- amorphous In-Ga-Zn-O (In:Ga:Zn = 1:1:2), O atom (bonded to 1 Ga and 2 Zn; 2.55 Å from the defect) at interstitial H (charge +1; as a hydroxyl; nearest metals In at 2.7 Å, In at 2.8 Å, Zn at 2.9 Å, Zn at 2.9 Å and Ga at 3.1 Å): r2SCAN meta-GGA (remark: such values missed their lab check; a learned potential made the glass) quadrupole coupling C_Q of ¹⁷O 5.18 MHz, field-gradient asymmetry η 0.26
- amorphous In-Ga oxide (In:Ga = 2:1), O atom (bonded to 3 In and 1 Ga at 1.84 to 2.57 Å), defect-free, quenched sample 4: r2SCAN meta-GGA (remark: such values missed their lab check; a learned potential made the glass) quadrupole coupling C_Q of ¹⁷O 2.98 MHz, field-gradient asymmetry η 0.65
- transition state in the aqueous oxidation of the Ge-Si bond of GeH2(SiH3)-SiH3 (a cluster model of SiGe) by H2O2, no further explicit waters, etchant at 1 mol/L, one-step oxidation; at this point: Ge-O forms, Si-O forms, Ge-Si breaks and O-O breaks: ωB97M-V/SMD//B3LYP-D4 Ge-Si Wiberg bond order (bond to the leaving group) 0.94, intrinsic atomic orbital charge on the central Ge 0.03 e, intrinsic atomic orbital charge on the leaving Si 0.52 e, Ge-O Wiberg bond order (forming bond) 0.04
- 4H-SiC (No. 186), Sc incorporated on the Si sublattice neighboring vanadium incorporated on the Si sublattice, 4H polytype, charge +1, spin 1/2, on the quasi-cubic site of Si and the quasi-cubic site of Si, about C1 symmetry, nucleus: V with 4 C at 1.83 to 1.93 Å, part of the defect, 5.13 Å from the atom with the most spin: HSE06 hybrid DFT (remark: transition-metal guests' couplings missed their lab check) isotropic ⁵¹V hyperfine coupling a 1.41 MHz, axial ⁵¹V hyperfine coupling b (A∥ = a + 2b) -0.29 MHz